crystal & method & remark & thermochemical onset at 0 K [eV] \\
\hline
gas-phase ion-pair formation e⁻ + LaCl2(OtBu) → LaCl2⁺ + OtBu⁻ + e⁻ & PBE0-D3(BJ)//ωB97X-D3(BJ) & not checked against measurements & 9.18 \\